Calculated properties

LDA gives YSc3In2N6 in Pmmm (remark: doubtful: it includes the strain energy of another functional's geometry) an energy of mixing from Sc2InN3 and Y2InN3 in the Pmmm structure of 32.19 meV/atom.